ordered Mg0.75Cd0.25Te (space group P-43m), Pb_Cd center, atomically ordered alloy
functional: r2SCAN+rVV10
unpaired electron number in the q = +2 state: 0.0
unpaired electron number in the q = +1 state: 1
unpaired electron number in the q = 0 state: 0.0
Pb local moment for q = +1 (PAW sphere): 0.08 Bohr magnetons

alpha-quartz GeO2 (space group P3121), Co on Ge's site
functional: DFT-r2SCAN
unpaired electron number in the q = +4 state: 1
unpaired electron number in the q = +3 state: 0.0
unpaired electron number in the q = +1 state: 4
unpaired electron number in the q = 0 state: 5
unpaired electron number in the q = -1 state: 4
unpaired electron number in the q = -2 state: 3

ordered Mg0.25Zn0.75Se (space group P-43m), Co_Mg center, atomically ordered alloy
functional: DFT-r2SCAN
unpaired electron number in the q = +1 state: 4
unpaired electron number in the q = 0 state: 3
unpaired electron number in the q = -1 state: 2
Co local moment for q = +1 (PAW sphere): 2.62 Bohr magnetons
Co local moment for q = 0 (PAW sphere): 2.45 Bohr magnetons
Co local moment for q = -1 (PAW sphere): 1.86 Bohr magnetons

GeAsSe (space group Pnna), B_i center
functional: r2SCAN+rVV10
remark: the spin is unsure; a lower state may be missing
unpaired electron number in the q = +3 state: 0.0
unpaired electron number in the q = 0 state: 1
unpaired electron number in the q = -1 state: 0.0
unpaired electron number in the q = -2 state: 1
unpaired electron number in the q = -3 state: 0.0
B local moment for q = 0 (PAW sphere): 0.00 Bohr magnetons

GaAl3P4 (space group P-43m), interstitial Ta, an ordered alloy
functional: DFT-r2SCAN
remark: the spin is unsure; a lower state may be missing
unpaired electron number in the q = +3 state: 2
unpaired electron number in the q = +2 state: 3
unpaired electron number in the q = +1 state: 2
unpaired electron number in the q = 0 state: 1
unpaired electron number in the q = -1 state: 0.0
Ta local moment for q = +3 (PAW sphere): 1.04 Bohr magnetons